Computed values

Q: What does r2SCAN+rVV10 give for a KI(100)/triclinic HfZrO₄(001) [baddeleyite (001)] junction?
A: The work of separation is 0.563 J/m², the shortest distance across is 2.66 Å and the interface dipole is -1.29 eV.

Q: What does r2SCAN+rVV10 give for a K(111)/Ag(111) junction?
A: The work of separation is 0.957 J/m², the shortest distance across is 3.11 Å and the contact potential is -2.22 eV.

Task: estimate the r2SCAN+rVV10 result for a KNbO₃(010)/SrNb₂O₆(010) junction.
Answer: work of separation 1.80 J/m², shortest distance across 1.91 Å and interface dipole -1.66 eV

Task: estimate the r2SCAN+rVV10 result for a HfO₂(001) [Pbca]/BaSe(100) junction, fit 2.
Answer: work of separation 0.912 J/m², shortest distance across 2.53 Å and interface dipole 1.96 eV

Q: What does r2SCAN+rVV10 give for a Ni(001)/rock salt-type MgO(001) stack (remark: this method failed a lab check: a work of adhesion's change between two substrates)?
A: The work of separation is 1.06 J/m², the work of adhesion (at most twice the metal's surface energy) is 1.06 J/m² and the contact angle is 130 degrees.
Measurements on Ni on MgO find a work of adhesion of 0.788 J/m² (liquid metal, sessile drop).

Task: estimate the r2SCAN+rVV10 result for P4/nmm CaHI(001) on F-43m CdTe(100).
Answer: work of separation 0.178 J/m², shortest distance across 3.42 Å and interface dipole -0.281 eV

Task: estimate the r2SCAN+rVV10 result for F-43m AlP(100) on Pnma Sr2Sn(001).
Answer: work of separation 1.32 J/m², shortest distance across 2.56 Å and interface dipole 1.83 eV

Task: estimate the r2SCAN+rVV10 result for an Al(100)/tetragonal HfO₂(001) junction (remark: this method failed a lab check: work of separation).
Answer: work of separation 1.08 J/m²

Task: estimate the r2SCAN+rVV10 result for P-3m1 MgI2(01-11) on Im-3 IrP3(100).
Answer: work of separation 0.315 J/m², shortest distance across 2.63 Å and interface dipole -0.385 eV

Task: estimate the r2SCAN+rVV10 result for a ZrRu(100)/AlN(112̄0) junction, fit 2 (remark: this method failed a lab check: work of separation).
Answer: work of separation 2.46 J/m²

Q: What does r2SCAN+rVV10 give for a Mg₂Si(111)/SrCaSi(100) junction?
A: The work of separation is 0.995 J/m², the shortest distance across is 2.61 Å and the interface dipole is 1.16 eV.

Q: What does r2SCAN+rVV10 give for a NaCl(100)/Sc₂Si₂O₇(110) junction?
A: The work of separation is 0.484 J/m², the shortest distance across is 2.33 Å and the interface dipole is -0.476 eV.

Task: estimate the r2SCAN+rVV10 result for a CoAl(110)/CaS(100) junction, fit 2 (remark: this method failed a lab check: work of separation).
Answer: work of separation 0.722 J/m²

Task: estimate the r2SCAN+rVV10 result for a BaCl₂(001)/PbCl₂(001) junction.
Answer: work of separation 0.748 J/m², shortest distance across 3.04 Å and interface dipole 0.0457 eV

Task: estimate the r2SCAN+rVV10 result for an In₂Si₂O₇(110)/tetragonal GeO₂(100) junction.
Answer: work of separation 0.305 J/m², shortest distance across 2.49 Å and interface dipole 0.478 eV

Task: estimate the r2SCAN+rVV10 result for an InOF(100)/SiGe(110) junction.
Answer: work of separation 2.05 J/m², shortest distance across 1.66 Å and interface dipole 0.713 eV